Calculated properties

## LaF$_{3}$(0001) surface, reaction La* + PMe3(g) → La(PMe3)* at a top La atom (originally bonded to 9 F), surface area of 1.33 nm² per cell
ωB97M-V//r2SCAN+rVV10 results
remark: not checked against measurements
energy of reaction for ligand uptake: -0.92 eV